Within HSE06, Al on Hf's site near the interface of amorphous HfO2 on amorphous InGaZn4O7 (1.0 Å into the amorphous HfO2 from interface 1, at a site bonded to 5 O) (remark: one site in one model; involves a charge at which the stack's own anions bond to each other; not converged with the cell's size; this method missed its lab check) is found to have an E(+1/-1) − EV, with EV of amorphous InGaZn4O7 of 1.41 eV, a (+1/-1) charge transition level below the CBM of amorphous InGaZn4O7 of 1.07 eV, an E(+1/-1) − EV, with EV of amorphous HfO2 of 1.14 eV and a (+1/-1) charge transition level below the CBM of amorphous HfO2 of 4.41 eV.

W_Zn-H complex near the a-Al2O3/a-InGaZn4O7 interface (2.7 Å from interface 1 on the amorphous InGaZn4O7 side) was studied in r2SCAN (remark: one site in one model; one charge is only metastable; includes a wider rearrangement of the stack; an unsure charge correction; not checked against measurements), where its E(+5/+4) − EV, with EV of amorphous InGaZn4O7 equals 3.46 eV.